DFT results

## ordered CuGaTe0.5S1.5 (20-1) (C2, no. 5), top layer S, then Ga, from the bulk band edges
r2SCAN results
conduction band minimum below the vacuum level: 4.26 eV

## AlVO4 (aluminum orthovanadate) (C2/m, no. 12), (100) slab, top layer O, then V, from the bulk band edges
HSE06 results
conduction band minimum below the vacuum level: 6.56 eV

## CuAlP2Se6 (R3), self-trapped electron
r2SCAN+rVV10 results
remark: no self-trapped carrier was found
trapping energy E_trap: 0.00 eV

## ordered SrRuGe0.5Si0.5 (001) (P4mm, no. 99), top layer Sr, then Ge
r2SCAN results
workfunction: 2.46 eV

## cubic yttrium(III) oxide, Al–O defect pair (Al_Y–O_i)
r2SCAN results
trap level E_t − E_v (2+/0): 0.18 eV
trap level E_t − E_v (0/2−): 1.59 eV

## ordered Mg0.125Cd0.875O (P3m1, no. 156), Li at the Cd position (Li_Cd), 1b site (1/3, 2/3, 0.49)
r2SCAN with HSE06 band edges results
trap level E_t − E_v (0/−): 0.44 eV
trap depth E_c − E_t (0/−): 1.02 eV

## Ca2B6O11 (dicalcium hexaborate) (P2_1/c, no. 14), self-trapped hole (STH)
r2SCAN results
trapping energy E_trap: 0.97 eV
E_t − E_v: 2.36 eV
structural distortion energy ΔE_dist: 1.39 eV
migration barrier: 0.97 eV

## Sr3Cd8Ge4 (101) (I4/mmm, no. 139), top layer Cd, then Cd and Ge
r2SCAN results
workfunction: 3.82 eV

## MgVO3 (Cmcm), (111) surface, ending in O over O and MgV
r2SCAN results
surface energy per unit area: 0.83 J m⁻²

## BiZn2VO6 (P-1, no. 2), H in an interstitial position (H_i)
r2SCAN with HSE06 band edges results
spectral width of the emission at T = 300 K (h⁺ capture, initial q = 0): 0.61 eV

## Sr3Al2Si2 (Immm), (001) surface, ending in Sr over Si
r2SCAN results
outward shift δz of outer Sr atoms with respect to mid-slab: -0.01 angstrom

## CaGa4O7 (C2/c), Ga on Ca's site, in the growth that favours it most
r2SCAN with HSE06 band edges results
remark: further charges may be stable
defect formation enthalpy with the Fermi energy at midgap: 0.46 eV

## NaS2 (sodium tetrasulfide) (I-42d, no. 122), Cl at the S position (Cl_S), Wyckoff 16e, x = 0.03, y = 0.25, z = 0.3
r2SCAN with HSE06 band edges results
remark: further charges may be stable
0–0 transition energy for electron capture starting from charge state 0: 1.40 eV
relaxation energy E_rel (electron capture, initial charge 0): 0.47 eV
average vibrational quantum for electron capture by a centre of charge 0: 41 meV
Huang–Rhys factor S (lower bound, electron capture, q = 0): 11.6
classical electron capture barrier ΔE_b (initial charge 0): 0.46 eV
emission maximum assuming radiative electron capture by a center of charge 0: 0.93 eV

## Ag3RhF6 (C2/m), (100) surface, ending in F over Ag
r2SCAN results
surface energy per unit area: 0.40 J m⁻²

## MgSiAs1.5P0.5 (I-42d, no. 122), statistically disordered mixed crystal
HSE06 results
theoretical VBM–CBM gap: 1.82 eV

## ZnWN2 (P6_3/mmc, no. 194), Re at the W position (Re_W), chemical potentials set by the host's decomposition products
r2SCAN with HSE06 band edges results
remark: further charges may be stable
defect formation enthalpy with the Fermi energy at midgap: 2.31 eV